{"formula": "In-Ga-Zn oxide (amorphous, 3:1:2 metal atomic ratio)", "case": "O atom (neighbours Zn at 1.95 Å (which has 4 O), Zn at 2.15 Å (4 O), In at 2.15 Å (5 O), In at 2.26 Å (5 O); 2.6 Å from the defect) at an O vacancy holding one H (charge +1; as H on metal; the missing O was bonded to 1 In and 3 Zn; nearest metals Zn at 2.0 Å, In at 2.1 Å, Zn at 2.4 Å, Zn at 2.5 Å and Zn at 3.4 Å)", "xc": "r²SCAN ΔSCF", "remark": "not checked against measurements; a learned potential made the glass; without the cell's charged background, about 0.2 eV higher per unit of positive charge", "core-level O 1s binding-energy shift (relative to its element's mean in the defect-free film) [eV]": -0.06}
{"formula": "bare Ru(0001) slab", "case": "O atom (bonded to C, and to Ru of the surface; one of 2 alike) of intact adsorbed CoCp(CO)2, θ = 0.99 nm⁻²", "xc": "PBEsol ΔSCF on r²SCAN+rVV10 geometries", "remark": "not checked against measurements; at best metastable, as a reacted form is lower", "core-level O 1s binding-energy shift (relative to O bonded to C in gaseous CoCp(CO)2, after adding the adsorbate-free surface's work function) [eV]": -3.02}
{"formula": "m-HfO₂(001)/a-SiO₂ heterostructure", "case": "O atom (bonded to 1 H at 0.96 Å and 3 Hf at 2.18 to 2.28 Å; bonded to the added H; 4.5 Å into the monoclinic HfO2 from the interface) at interstitial H (charge +1; 4.8 Å into the monoclinic HfO2 from the interface) in a stack", "xc": "r²SCAN ΔSCF on HSE06 geometries", "remark": "atoms' shifts narrowly missed their lab check; one small model of the interface", "core-level O 1s binding-energy shift (relative to the mean line inside the monoclinic HfO2 without the defect) [eV]": 2.31}
{"formula": "a-ZrO₂/a-Al₂O₃ stack", "case": "O atom (bonded to 1 Al at 1.84 Å and 2 Zr at 2.06 to 2.10 Å; 1.7 Å from the defect's centre; 1.3 Å into the amorphous ZrO2 from the interface) at an O vacancy (charge +2; 1.7 Å into the amorphous ZrO2 from the interface) in a stack", "xc": "HSE06 ΔSCF", "remark": "atoms' shifts narrowly missed their lab check; one small model of the interface; includes a wider rearrangement of the stack", "core-level O 1s binding-energy shift (relative to the same atom without the defect) [eV]": 0.30}
{"formula": "amorphous In-Ga-Zn oxide (In:Ga:Zn = 4:1:1)", "case": "O atom (neighbours Ga at 1.89 Å (which has 4 O), Zn at 2.08 Å (4 O), In at 2.14 Å (6 O), In at 2.40 Å (6 O)), defect-free, quenched sample 3", "xc": "LAK ΔSCF on r²SCAN geometries", "remark": "not checked against measurements; a learned potential made the glass", "core-level O 1s binding-energy shift (relative to its element's mean in the defect-free film) [eV]": 0.89}
{"formula": "bare Cu(111) slab", "case": "O atom (bonded to Mo, and to 2 Cu of the surface) of intact adsorbed MoO2Cl2, θ = 1.14 nm⁻²", "xc": "RPBE ΔSCF on r²SCAN+rVV10 geometries", "remark": "not checked against measurements; partly dissociated, with a bond stretched by over 18%; at best metastable, as a reacted form is lower", "core-level O 1s binding-energy shift (relative to O bonded to Mo in gaseous MoO2Cl2, after adding the adsorbate-free surface's work function) [eV]": -3.43}
{"formula": "Al₂O₃ film on the Ga-terminated GaAs(001) substrate", "case": "O atom (bonded to 3 Al at 1.73 to 1.87 Å; 6.2 Å into the amorphous Al2O3 from the interface) in a stack", "xc": "PBEsol ΔSCF on HSE06 geometries", "remark": "atoms' shifts narrowly missed their lab check; one small model of the interface", "core-level O 1s binding-energy shift (relative to the mean line inside the amorphous Al2O3) [eV]": 0.03, "initial-state part of the O 1s shift (relative to the mean line inside the amorphous Al2O3) [eV]": 0.01, "final-state (screening) part of the O 1s shift (relative to the mean line inside the amorphous Al2O3) [eV]": 0.02}
{"formula": "a-InGaZnO₄ model prepared by cooling at 270 K/ps", "case": "O atom (of a hydroxyl; neighbours Ga at 2.00 Å (which has 4 O), Zn at 2.04 Å (4 O), Zn at 2.10 Å (4 O); H at 0.983 Å; 0.98 Å from the defect) at interstitial H (charge +1; as a hydroxyl; nearest metals Ga at 2.4 Å, Zn at 2.4 Å, Zn at 2.6 Å, Zn at 2.9 Å and Zn at 3.2 Å)", "xc": "HSE06 ΔSCF on r²SCAN geometries", "remark": "a learned potential made the glass; without the cell's charged background, about 0.2 eV higher per unit of positive charge", "core-level O 1s binding-energy shift (relative to its element's mean in the defect-free film) [eV]": 2.03}
{"formula": "In-Ga-Zn oxide (amorphous, 2:3:1 metal atomic ratio)", "case": "O atom (of a hydroxyl; neighbours Ga at 2.00 Å (which has 4 O), In at 2.28 Å (5 O), Zn at 2.37 Å (5 O); H at 0.974 Å; 0.97 Å from the defect) at interstitial H (charge +1; as a hydroxyl; nearest metals Ga at 2.4 Å, Zn at 2.8 Å, In at 2.8 Å, In at 3.4 Å and In at 3.5 Å)", "xc": "LAK ΔSCF on r²SCAN geometries", "remark": "a learned potential made the glass; without the cell's charged background, about 0.2 eV higher per unit of positive charge", "core-level O 1s binding-energy shift (relative to its element's mean in the defect-free film) [eV]": 2.20}
{"formula": "bare Mo(110)", "case": "O atom (bonded to C, and to 2 Mo of the surface; one of 2 alike) of intact adsorbed CoCp(CO)2, coverage 0.89 per nm²", "xc": "RPBE ΔSCF on r²SCAN+rVV10 geometries", "remark": "not checked against measurements", "core-level O 1s binding-energy shift (relative to O bonded to C in gaseous CoCp(CO)2, after adding the adsorbate-free surface's work function) [eV]": -3.14}
{"formula": "amorphous In₂O₃ (a-In₂O₃)", "case": "O atom (neighbours In at 2.09 Å (which has 6 O), In at 2.14 Å (5 O), In at 2.17 Å (6 O), In at 2.20 Å (5 O); 3.01 Å from the defect) at an O vacancy (charge 0; the missing O was bonded to 4 In; nearest metals In at 1.6 Å, In at 1.8 Å, In at 2.2 Å, In at 2.5 Å and In at 3.6 Å)", "xc": "HSE06 ΔSCF on r²SCAN geometries", "remark": "not checked against measurements; a learned potential made the glass", "core-level O 1s binding-energy shift (relative to its element's mean in the defect-free film) [eV]": -0.18}
{"formula": "Al₂O₃-on-SiO₂ dielectric stack on the (001) surface of silicon", "case": "O atom (bonded to 1 Si at 1.60 Å and 1 Al at 1.72 Å with an angle of 161°; 2.2 Å into the amorphous SiO2 from the SiO2/Al2O3 interface nearest the channel's upper face) in a stack", "xc": "HSE06 ΔSCF", "remark": "atoms' shifts narrowly missed their lab check; one small model of the interface", "core-level O 1s binding-energy shift (relative to the mean line inside the amorphous SiO2 on the channel's upper face) [eV]": -0.79}
{"formula": "α-cristobalite SiO₂(101) slab with single (Q3) silanols at a coverage of 4.9 nm⁻²", "case": "O atom (in a molecule with no bond to the surface; bonded to H and C; accepting 2 H bonds from O, donating an H bond to O) of intact adsorbed iPrOH, θ = 0.61 nm⁻²", "xc": "PBEsol ΔSCF on r²SCAN+rVV10 geometries", "remark": "not checked against measurements", "core-level O 1s binding-energy shift (relative to O bonded to H and C in gaseous iPrOH) [eV]": 0.12}
{"formula": "C-type yttrium oxide", "case": "Sb replacing Y, charge +2, on the Y site with 6 O at 2.28 Å, atom: O with 1 Sb at 2.03 Å and 3 Y at 2.35 to 2.43 Å, 2.0 Å from the defect", "xc": "HSE06 ΔSCF on r²SCAN geometries", "remark": "such values missed their lab check", "core-level O 1s binding-energy shift (relative to the perfect crystal) [eV]": 1.35}
{"formula": "a-Al₂O₃/a-SiO₂ stack", "case": "O atom (bonded to 2 Si at 1.67 to 1.81 Å and 1 Al at 1.89 Å; 4.6 Å from the defect's centre; 0.5 Å into the amorphous Al2O3 from the interface) at an O vacancy (charge +2; 1.7 Å into the amorphous SiO2 from the interface) in a stack", "xc": "PBEsol ΔSCF on HSE06 geometries", "remark": "atoms' shifts narrowly missed their lab check; one small model of the interface; atoms move off their sites; not converged with the cell's size", "core-level O 1s binding-energy shift (relative to the same atom without the defect) [eV]": 3.64, "initial-state part of the O 1s shift (relative to the same atom without the defect) [eV]": 3.77, "final-state (screening) part of the O 1s shift (relative to the same atom without the defect) [eV]": -0.13}
{"formula": "bare RuAl(110)", "case": "O atom (bonded to S, and to Ru of the surface) of intact adsorbed SOCl2, coverage 1.00 per nm²", "xc": "PBEsol ΔSCF on r²SCAN+rVV10 geometries", "remark": "not checked against measurements; partly dissociated, with a bond stretched by over 18%; at best metastable, as a reacted form is lower", "core-level O 1s binding-energy shift (relative to O bonded to S in gaseous SOCl2, after adding the adsorbate-free surface's work function) [eV]": -3.36}
{"formula": "m-zirconia", "case": "pair made of H at an interstitial site and Si replacing Zr, charge -1, atom: O with 1 Si at 1.63 Å and 2 Zr at 2.12 to 2.22 Å, 1.6 Å from the defect", "xc": "HSE06 ΔSCF on r²SCAN geometries", "remark": "such values missed their lab check", "core-level O 1s binding-energy shift (relative to the same site in the perfect crystal) [eV]": 0.97, "core-level O 1s binding-energy shift (relative to the mean over O's sites in the perfect crystal) [eV]": 0.72}
{"formula": "amorphous Ga₂O₃ (a-Ga₂O₃)", "case": "O atom (neighbours Ga at 1.78 Å (which has 4 O), Ga at 1.82 Å (4 O); 2.53 Å from the defect) at interstitial H (charge -1; as H on metal; nearest metals Ga at 1.6 Å, Ga at 2.2 Å, Ga at 2.5 Å, Ga at 2.6 Å and Ga at 3.2 Å)", "xc": "LAK ΔSCF on r²SCAN geometries", "remark": "not checked against measurements; a learned potential made the glass; usually not the lowest form at this charge; includes a lasting rearrangement of the glass; without the cell's charged background, about 0.2 eV higher per unit of positive charge", "core-level O 1s binding-energy shift (relative to its element's mean in the defect-free film) [eV]": -0.95}
{"formula": "W(001)/o-Hf₀.₅Zr₀.₅O₂/W(001) heterostructure with excess O at an areal density of 6.0 nm⁻²", "case": "O atom (bonded to 2 Hf at 2.03 to 2.12 Å and 1 Zr at 2.21 Å; 4.6 Å into the orthorhombic Hf0.5Zr0.5O2 from the electrode's outer plane that the polarization points towards) in a stack", "xc": "LAK ΔSCF on r²SCAN geometries", "remark": "atoms' shifts narrowly missed their lab check; one small model of the interface; the stack has a lower, rebuilt form; the shift's zero is unsure by a few tenths of an eV", "core-level O 1s binding-energy shift (relative to the mean line 3 to 5.5 Å from the metal in the orthorhombic Hf0.5Zr0.5O2) [eV]": -0.25}
{"formula": "amorphous ternary oxide containing indium and gallium in a mole ratio of 3 to 1", "case": "O atom (of those within 4 Å) whose 1s level changes most at an O vacancy (charge +2)", "xc": "HSE06 ΔSCF on r²SCAN geometries", "remark": "not checked against measurements; a learned potential made the glass; without the cell's charged background, about 0.2 eV higher per unit of positive charge; some sites include a lasting rearrangement of the glass", "core-level O 1s binding-energy shift (relative to its element's mean in the defect-free film, mean over 16 sites) [eV]": 0.40, "core-level O 1s binding-energy shift (relative to its element's mean in the defect-free film, lowest of 16 sites) [eV]": -0.12, "core-level O 1s binding-energy shift (relative to its element's mean in the defect-free film, highest of 16 sites) [eV]": 1.15, "core-level O 1s binding-energy shift (relative to its element's mean in the defect-free film, mean over the 5 sites where it's bonded to 2 In and 1 Ga) [eV]": 0.33, "core-level O 1s binding-energy shift (relative to its element's mean in the defect-free film, mean over the 4 sites where it's bonded to 3 In and 1 Ga) [eV]": 0.27, "core-level O 1s binding-energy shift (relative to its element's mean in the defect-free film, mean over the 4 sites where it's bonded to 4 In) [eV]": 0.34}
{"formula": "SiO₂ on (001)-oriented Si with 1.5% compressive biaxial strain applied", "case": "O atom (bonded to 2 Si at 1.62 to 1.65 Å with an angle of 131°; 3.1 Å from the defect's centre; 1.5 Å into the amorphous SiO2 from the interface) at a Si dangling bond (backed by three Si, a centre of the Pb family) (charge 0; spin moment 1 μB; 0.9 Å into the Si from the interface) in a stack", "xc": "r²SCAN ΔSCF on HSE06 geometries", "remark": "atoms' shifts narrowly missed their lab check; one small model of the interface; the mean of any spin-split line", "core-level O 1s binding-energy shift (relative to the same atom without the defect) [eV]": -0.04}
{"formula": "amorphous In-Ga-Zn oxide (In:Ga:Zn = 1:1:2)", "case": "O atom (of a hydroxyl; neighbours Zn at 1.97 Å (which has 6 O), Ga at 2.17 Å (5 O), In at 2.22 Å (5 O); H at 1.000 Å; 1.0 Å from the defect) at interstitial H (charge -1; as a hydroxyl; nearest metals Zn at 2.5 Å, Zn at 2.5 Å, Zn at 2.6 Å, Ga at 2.7 Å and In at 2.8 Å)", "xc": "HSE06 ΔSCF on r²SCAN geometries", "remark": "a learned potential made the glass; metals trap two of the electrons, and in HSE06 such forms are almost never as stable as charge +1; includes a lasting rearrangement of the glass; without the cell's charged background, about 0.2 eV higher per unit of positive charge", "core-level O 1s binding-energy shift (relative to its element's mean in the defect-free film) [eV]": 0.32}
{"formula": "ZrSiO4", "sg": "I41/amd", "case": "vacancy of O next to a vacancy of Si, charge -2, atom: O with 2 Zr at 1.97 to 1.98 Å, 1.8 Å from the defect", "xc": "r²SCAN ΔSCF", "remark": "such values missed their lab check", "core-level O 1s binding-energy shift (relative to the perfect crystal) [eV]": -2.36, "initial-state part of the O 1s shift (relative to the perfect crystal) [eV]": -1.64, "final-state (screening) part of the O 1s shift (relative to the perfect crystal) [eV]": -0.72}
{"formula": "amorphous HfO₂ sandwiched between TiN(001) electrodes", "case": "added O atom (bonded to 5 Ti at 2.05 to 2.26 Å; in the electrode's outer plane) at O on N's site (in the electrode's outer plane) in a stack", "xc": "PBEsol ΔSCF on r²SCAN geometries", "remark": "atoms' shifts narrowly missed their lab check; one small model of the interface; the stack has a lower, rebuilt form; the shift's zero is unsure by a few tenths of an eV", "core-level O 1s binding-energy shift (relative to the mean line 3 to 5.5 Å from the metal in the amorphous HfO2 without the defect) [eV]": -0.60, "initial-state part of the O 1s shift (relative to the mean line 3 to 5.5 Å from the metal in the amorphous HfO2 without the defect) [eV]": 0.15, "final-state (screening) part of the O 1s shift (relative to the mean line 3 to 5.5 Å from the metal in the amorphous HfO2 without the defect) [eV]": -0.75}